| Compound | Space group | Case | Method | Remark | Vertical optical emission energy, conduction band to defect, charge +1 before capture [eV] |
|---|---|---|---|---|---|
| monoclinic HfO₂ | P2₁/c | H-H pair (Hᵢ–Hᵢ), net spin 1 μB at charge +1 and 0 μB at charge 0, in a metastable form at charge +1 | DD-r2SCAN | one charge is never the lowest (negative U); such values missed their lab check | 0.07 |